a polar o-phase (Pca21) HfO2 (101) film with 6 layers of metal ions and vacuum on both sides (c-axis polarization, per 36 Å² cell: 1 extra OH⁻ on the positive side, 1 extra H⁺ on the negative side) was studied in r²SCAN+rVV10 (remark: not checked against measurements), where its spacing between cation layers 1 and 2 (counted from the polarization's positive face) equals 1.633 Å, its spacing between cation layers 2 and 3 (counted from the polarization's positive face) equals 1.850 Å, its spacing between cation layers 3 and 4 (counted from the polarization's positive face) equals 1.796 Å, its spacing between cation layers 4 and 5 (counted from the polarization's positive face) equals 1.910 Å and its spacing between cation layers 5 and 6 (counted from the polarization's positive face) equals 1.608 Å.